Computed values

At the harmonic transition-state theory on RPBE//rev-vdW-DF2 level, the reaction Ir(MeCp)(cod)* → Ir(cyclo[C(CH2)CHCHCHCH])(cod)* + H* on Ir(111) precovered with 0.6 (MeCp) per nm² (1.61 nm² cell, cod: 1,5-cyclooctadiene) (remark: may be too fast, as any rise to the separated fragments isn't counted; the reactant is unbound in this method, so this means little) shows a log10 of the forward rate constant in s⁻¹ (200 °C) of 4.3, a log10 of the forward rate constant in s⁻¹ (300 °C) of 5.8 and a log10 of the forward rate constant in s⁻¹ (400 °C) of 6.8. According to harmonic transition-state theory on rev-vdW-DF2, the surface step N2H4* + O* → NH2NH* + OH* on an Mo(110) slab carrying 10.7 preadsorbed O atoms per nm² (1.12 nm² cell) (remark: this method missed its lab check on clean surfaces' barriers; the layer has a lower arrangement that the search missed; the layer rearranges into a higher form than its reference, and a lower one may exist) has a log10 of the forward rate constant in s⁻¹ (200 °C, per site at unit coverages) of 0.0, a log10 of the forward rate constant in s⁻¹ (300 °C, per site at unit coverages) of 2.2, a log10 of the forward rate constant in s⁻¹ (400 °C, per site at unit coverages) of 3.7 and a log10 of the backward rate constant in s⁻¹ (300 °C, per site at unit coverages) of -0.1. At the harmonic transition-state theory on r²SCAN+rVV10//rev-vdW-DF2 level, SiH3SiHSiH3* → SiH3SiH* + SiH3* on Si-terminated tetragonal MoSi2(112) (remark: the same calculation in rev-vdW-DF2 missed its lab check on barriers; the saddle is mainly another motion than the bond's breaking) shows a log10 of the forward rate constant in s⁻¹ (200 °C) of 6.5, a log10 of the forward rate constant in s⁻¹ (300 °C) of 7.5, a log10 of the forward rate constant in s⁻¹ (400 °C) of 8.2 and a log10 of the backward rate constant in s⁻¹ (300 °C, per site at unit coverages) of 2.3. At the harmonic transition-state theory on optB88-vdW//rev-vdW-DF2 level, CH3C(CH2)OH(ads) → CH3C(CH)OH(ads) + H(ads) on Si-terminated CoSi2(111) (remark: the same calculation in rev-vdW-DF2 missed its lab check on barriers) shows a log10 of the forward rate constant in s⁻¹ (200 °C) of 7.1, a log10 of the forward rate constant in s⁻¹ (300 °C) of 8.1, a log10 of the forward rate constant in s⁻¹ (400 °C) of 8.7, a log10 of the backward rate constant in s⁻¹ (300 °C, per site at unit coverages) of 6.4 and a log10 of the reaction probability per collision from the gas (300 °C) of -1.8. At the harmonic transition-state theory on optB88-vdW//rev-vdW-DF2 level, the loss of one H atom from adsorbed CH2C(O)O to the Ru(10-11) surface, leaving CHC(O)O* and H* (remark: the same calculation in rev-vdW-DF2 missed its lab check on barriers) shows a log10 of the forward rate constant in s⁻¹ (200 °C) of 6.8, a log10 of the forward rate constant in s⁻¹ (300 °C) of 8.0, a log10 of the forward rate constant in s⁻¹ (400 °C) of 8.9 and a log10 of the backward rate constant in s⁻¹ (300 °C, per site at unit coverages) of 7.5. According to harmonic transition-state theory on optB88-vdW//rev-vdW-DF2, scission of surface-bound CHCHCHCHC into surface-bound CHCHCH and CHC on the Al/Ir termination of IrAl(110) (remark: the same calculation in rev-vdW-DF2 missed its lab check on barriers) has a log10 of the forward rate constant in s⁻¹ (200 °C) of 4.3, a log10 of the forward rate constant in s⁻¹ (300 °C) of 6.1, a log10 of the forward rate constant in s⁻¹ (400 °C) of 7.3 and a log10 of the backward rate constant in s⁻¹ (300 °C, per site at unit coverages) of 3.9. According to harmonic transition-state theory on optB88-vdW//rev-vdW-DF2, NH2NH* → NHNH* + H* on Rh(111) precovered with 11.9 F/nm² (1.01 nm² cell) (remark: the same calculation in rev-vdW-DF2 missed its lab check on clean surfaces' barriers; the barrier may be too high, as the path starts above the reactants' lowest state) has a log10 of the forward rate constant in s⁻¹ (200 °C) of -16.3, a log10 of the forward rate constant in s⁻¹ (300 °C) of -11.1, a log10 of the forward rate constant in s⁻¹ (400 °C) of -7.5 and a log10 of the backward rate constant in s⁻¹ (300 °C, per site at unit coverages) of -1.0. According to harmonic transition-state theory on rev-vdW-DF2, CH3NCH* → CH3N* + CH* on the Si-terminated C49-TiSi2(021) surface (a < c < b) (remark: this method missed its lab check on barriers) has a log10 of the forward rate constant in s⁻¹ (200 °C) of 6.3, a log10 of the forward rate constant in s⁻¹ (300 °C) of 7.4, a log10 of the forward rate constant in s⁻¹ (400 °C) of 8.2 and a log10 of the backward rate constant in s⁻¹ (300 °C, per site at unit coverages) of -2.3. According to harmonic transition-state theory on RPBE//rev-vdW-DF2, the reaction Mo(N(CH3)2)4* → Mo(N(CH3)2)3* + N(CH3)2* on Mo/N-terminated β-Mo2N(001) has a log10 of the forward rate constant in s⁻¹ (200 °C) of 11.7, a log10 of the forward rate constant in s⁻¹ (300 °C) of 11.9, a log10 of the forward rate constant in s⁻¹ (400 °C) of 12.1, a log10 of the backward rate constant in s⁻¹ (300 °C, per site at unit coverages) of -4.7 and a log10 of the reaction probability per collision from the gas (300 °C) of -7.1. At the harmonic transition-state theory on optB88-vdW//rev-vdW-DF2 level, Ni–CH3NC(CH3)NCH2 bond cleavage, Ni(CH3NC(CH3)NCH2)* → Ni* + CH3NC(CH3)NCH2*, on Ni/Si-terminated NiSi (111) (remark: the same calculation in rev-vdW-DF2 missed its lab check on barriers; the saddle has no imaginary mode on a rigid slab) shows a log10 of the forward rate constant in s⁻¹ (200 °C) of 2.5, a log10 of the forward rate constant in s⁻¹ (300 °C) of 4.1, a log10 of the forward rate constant in s⁻¹ (400 °C) of 5.3 and a log10 of the backward rate constant in s⁻¹ (300 °C, per site at unit coverages) of 6.7. According to harmonic transition-state theory on RPBE//rev-vdW-DF2, AlH(CH3)2Cl(ads) → Al(CH3)2Cl(ads) + H(ads) on NiAl(110) with mixed Al/Ni termination (remark: the saddle is mainly another motion than the bond's breaking) has a log10 of the forward rate constant in s⁻¹ (200 °C) of 11.4, a log10 of the forward rate constant in s⁻¹ (300 °C) of 11.6, a log10 of the forward rate constant in s⁻¹ (400 °C) of 11.7 and a log10 of the backward rate constant in s⁻¹ (300 °C, per site at unit coverages) of 7.5. According to harmonic transition-state theory on rev-vdW-DF2, the surface step TiF2* + H* ⟶ TiF* + HF* on Al3Ti(110) terminated by Al (remark: this method missed its lab check on barriers; the saddle is only one stage's, and another may be higher; DFT didn't follow the whole path) has a log10 of the forward rate constant in s⁻¹ (200 °C, per site at unit coverages) of -9.5, a log10 of the forward rate constant in s⁻¹ (300 °C, per site at unit coverages) of -5.3, a log10 of the forward rate constant in s⁻¹ (400 °C, per site at unit coverages) of -2.3 and a log10 of the backward rate constant in s⁻¹ (300 °C, per site at unit coverages) of 10.5.